First-principles data

DFT (PBEsol) predicts that CdZn4S3Te2 (R3m) (-1.5% isotropic strain within the (11-20) plane) has a lowest zone-center optical phonon frequency (negative if imaginary) of 25.31 1/cm. DFT (PBEsol) predicts that B20 RuGe has a lowest zone-center optical phonon frequency (negative if imaginary) of 118.1 1/cm.